Computed values

Within r²SCAN+rVV10 with HSE06 band edges, Ni on Cu's site in BiCuS2 [Pnma] is found to have a no. of unpaired e⁻ (charge +1) of 2, a no. of unpaired e⁻ (charge 0) of 1 and a no. of unpaired e⁻ (charge -1) of 0.00.

The (101) facet of MnFe4B2P [No. 140] (outermost layer half a plane of P, subsurface Fe) was studied in r2SCAN, where its specific surface energy equals 2.38 J/m2.

Within r²SCAN+rVV10 with HSE06 band edges, a hydrogen interstitial defect (H_i) in Bi4Se3S3 [No. 26] (in the growth that favours it most) is found to have a formation energy with the Fermi level at midgap of 0.62 eV.

Gadolinium on the gallium site (GdGa) in GaAl2P3 [No. 9] (in the growth that favours it most) was studied in r²SCAN with HSE06 band edges, where its formation energy with the Fermi level at midgap equals 2.28 eV.

Within r2SCAN, the (10-11) surface of Nb2O3F3 [R-3m] (ending in half a plane of OF2 over Nb) is found to have an outward displacement of the outermost O atoms relative to the slab centre of -0.18 Å.

Within HSE06, the (100) facet of NbBr4 [No. 12] (outermost layer Br, subsurface Br and 2 Br, from the bulk band edges) is found to have an IP of 6.72 eV.

Germanium on the phosphorus site (GeP) in BaP8 [No. 2] (site 2i at 0.1 0.73 0.96) was studied in r²SCAN with HSE06 band edges, where its no. of unpaired e⁻ (charge +1) equals 0.00, its no. of unpaired e⁻ (charge 0) equals 1 and its no. of unpaired e⁻ (charge -1) equals 0.00.

The (110) facet of Cd7ZnTe8 [No. 216] (outermost layer Cd3ZnTe4, subsurface Te, from the bulk band edges) was studied in r²SCAN+rVV10, where its IP equals 5.52 eV.

Within r2SCAN, the (10-10) facet of wurtzite CuH (outermost layer CuH, subsurface CuH) is found to have an E − E_VBM of occupied surface states of 0.19 eV and a mean of the two principal surface stresses (tension positive) of 0.3 N/m.

A silver-on-copper antisite defect (AgCu) in AgCuS [No. 62] (in the growth that favours it most) was studied in r²SCAN with HSE06 band edges, where its formation energy with the Fermi level at midgap equals 0.23 eV.

The nitrogen vacancy (VN) in wurtzite AlN [No. 186] was studied in HSE06, where its emission FWHM at 300 K for hole capture in charge state 0 equals 0.63 eV.

LiBC [No. 194] was studied in r2SCAN, where its energy above the convex hull equals 0.0 meV atom⁻¹, its E_coh equals 5.58 eV atom⁻¹ and its theoretical density equals 2.17 g cm⁻³.

Within HSE06, the (10-10) facet of Ba3Zr2TiO9 [No. 164] (outermost layer half a plane of O, subsurface BaZrO, 2 O and BaZrO, from the bulk band edges) is found to have an E_vac − E_CBM of 3.07 eV.

Within r2SCAN, a chemically disordered alloy of Mg0.733Ca0.267CN2 [No. 166] is found to have a heat of formation of -0.81 eV atom⁻¹.

Within DD-RSH-CAM, barium on the strontium site (BaSr) in Sr(NO3)2 [No. 205] is found to have an acceptor ionization energy (1-/0) of 8.71 eV and a (1-/0) thermodynamic transition level below the conduction band edge of 0.56 eV.

The (001) facet of BaUTiO6 [No. 14] (outermost layer O, subsurface TiO) was studied in r2SCAN, where its outward displacement of the outermost O atoms relative to the slab centre equals -0.17 Å.